Calculated properties

## V3Cr2OsSi2 in #25
r2SCAN results
largest atomic moment: 1.52 μB
magnetisation: 0.00 T
size of the spin polarisation at Fermi level: 0.0 %
lead of parallel spins over the best other order: -43 meV per magnetic atom

## LaCo5As3 in Cmcm
r2SCAN results
largest atomic moment: 1.32 μB
magnetisation: 0.45 T
size of the spin polarisation at Fermi level: 46 %
lead of parallel spins over the best other order: 25 meV per magnetic atom

## Mn2RuBe3 in #164
r2SCAN results
largest atomic moment: 3.26 μB
magnetisation: 0.00 T
size of the spin polarisation at Fermi level: 0.0 %
lead of parallel spins over the best other order: -54 meV per magnetic atom

## Cs3NiO2(O2) in #11
r²SCAN+U results
remark: the magnetic order is undecided
largest atomic moment: 0.75 μB
magnetisation: 0.06 T
size of the spin polarisation at Fermi level: 100 %
lead of parallel spins over the best other order: 2 meV per magnetic atom

## Sr2EuTaO6 in #148
r2SCAN results
remark: the magnetic order is undecided
largest atomic moment: 5.92 μB
magnetisation: 0.48 T
lead of parallel spins over the best other order: 1 meV per magnetic atom

## LiEuSb in #194
r²SCAN+rVV10 results
largest atomic moment: 6.91 μB
magnetisation: 1.05 T
size of the spin polarisation at Fermi level: 100 %
lead of parallel spins over the best other order: 12 meV per magnetic atom

## U2VC3 in #166
r2SCAN results
remark: the magnetic order is undecided
largest atomic moment: 1.03 μB
magnetisation: 0.00 T
size of the spin polarisation at Fermi level: 0.0 %
lead of parallel spins over the best other order: -3 meV per magnetic atom

## FeCrS3 in #62
r2SCAN results
largest atomic moment: 3.35 μB
magnetisation: 0.00 T
lead of parallel spins over the best other order: -235 meV per magnetic atom

## CaMnTeO6 in #149
r²SCAN+U results
largest atomic moment: 2.61 μB
magnetisation: 0.00 T
lead of parallel spins over the best other order: -1 meV per magnetic atom

## Co21Ir2Pt6 in #12
r2SCAN results
remark: the magnetic order is undecided
largest atomic moment: 2.11 μB
magnetisation: 1.48 T
size of the spin polarisation at Fermi level: 69 %

## LiCr2O4 in #26
r2SCAN results
largest atomic moment: 2.14 μB
magnetisation: 0.88 T
size of the spin polarisation at Fermi level: 100 %
lead of parallel spins over the best other order: 7 meV per magnetic atom

## NaSr2OsTc2O9 in C2/m
r2SCAN results
largest atomic moment: 1.40 μB
magnetisation: 0.00 T

## Ra2GdBiO6 in #123
r2SCAN results
remark: the magnetic order is undecided
largest atomic moment: 6.72 μB
magnetisation: 0.46 T
size of the spin polarisation at Fermi level: 59 %
lead of parallel spins over the best other order: 0.0 meV per magnetic atom

## Sr4Mn3SnO12 in Im-3m
r²SCAN+U results
largest atomic moment: 2.53 μB
magnetisation: 0.00 T
lead of parallel spins over the best other order: -38 meV per magnetic atom

## Eu3Pd4As4 in #47
r2SCAN results
remark: the magnetic order is undecided
largest atomic moment: 6.76 μB
magnetisation: 0.00 T
size of the spin polarisation at Fermi level: 0.0 %
lead of parallel spins over the best other order: -2 meV per magnetic atom

## NbMnNi2 in Fm-3m
r2SCAN results
largest atomic moment: 3.87 μB
magnetisation: 1.15 T
size of the spin polarisation at Fermi level: 42 %
lead of parallel spins over the best other order: 4.8 meV per magnetic atom